Calculated properties

| crystal | space group | functional | remark | formation energy [eV/atom] |
|---|---|---|---|---|
| Zr2S3 | R-3, rhombohedral | LDA | doubtful: it includes the strain energy of another functional's geometry | -1.83 |